Computed values

* CuAg2ZnGa [Imm2]: r2SCAN unscreened plasma energy of free electrons 7.35 eV, least unscreened plasma energy over polarisations 6.94 eV, lowest plasmon 11.02 eV, plasmonic quality −ε1/ε2 at 633 nm 0.95, sunlight absorbed by an opaque piece 26 %, daylight through a 10 nm film 25 %
* CuIrLa2 [Amm2]: r2SCAN resistivity times mean free path along worst axis 17.3 ×10⁻¹⁶ Ω m²